## Sn4Se3S2 in Cm
HSE06 results
remark: doubtful: it includes the strain energy of another functional's geometry
energy of mixing from Sn4S5 and Sn4Se5 in the I4/m structure: 2.918 meV/atom

## Ta5WMo6 (001) surface in Immm, 13.5 Å film
PET-OMat-S (machine-learned potential) results
surface energy: 2.64 J/m2